First-principles data

TeSeO₆ (space group #148) was studied in PET-OMAD-S+D3(BJ) (machine-learned potential), where its atomic volume equals 10.6 Å³/atom.
Within MACE-MPA-0 (machine-learned potential), Pd5Pb (space group R32) (remark: without LO-TO splitting) is found to have a top zone-centre optical mode of 171 cm⁻¹.
intermetallic LaCuAl₃ (space group #42) was studied in MACE-MPA-0 (machine-learned potential), where its atomic volume equals 19.8 Å³/atom.
Within AM05, ScNaFr₂Br₂Cl₄ (space group #139) (remark: doubtful) is found to have an average electron effective mass of 2.89 mₑ.
Within DFT (r2SCAN), Ta5Pd2 (space group I4/mmm) (+1.6% biaxial strain in the (001) plane) is found to have a lowest optical phonon frequency at Γ (imaginary shown as negative) of 63.97 cm⁻¹.
intermetallic Nb₄V₂Cu₃Au (space group #38) was studied in PET-OMAD-S (machine-learned potential), where its arithmetic mean of the Voigt and Reuss shear moduli equals 46.10 GPa, its Hill Young's modulus EH equals 127.0 GPa, its max. Γ phonon freq. (computed cell) equals 278.5 cm⁻¹, its mixing energy relative to Nb₂VAu₂ and Nb₂VCu₂ in the I4/mmm structure equals -5.494 meV atom⁻¹, its Hill-averaged Poisson ratio equals 0.377 and its polycrystalline longitudinal sound velocity equals 4.925 km/s.
Within DFT (PBEsol), the ruthenium nickel palladium phosphide Ru₄NiPd₃P₄ (space group #215) is found to have a lowest optical phonon frequency at Γ (imaginary shown as negative) of 92.93 cm⁻¹.
Within hybrid DFT (HSE06), In3AlP3As (space group Amm2) is found to have a computed Eg of 1.58 eV.
PbGeP₂ (space group #122) (on the lattice of CdGeP2) was studied in SCAN, where its average DOS within approximately ±0.2 eV of the Fermi level equals 0.265 states/eV per atom.
Within DFT (PBEsol), ZnHg₂PbTe₃S (space group #25) (remark: doubtful) is found to have a ⟨ε∞⟩ of 10.95 and a static refractive index n(0) averaged over directions of 3.309.
Within PET-MAD-S 1.6 (machine-learned potential), the titanium rhenium tin sulfide TiReSn₂S₈ (space group #12) is found to have an atomic volume of 22.1 Å³/atom.
ZnAl2Se4 (space group I-42m) was studied in DFT (r2SCAN) (remark: without LO-TO splitting), where its top zone-centre optical mode equals 408 cm⁻¹.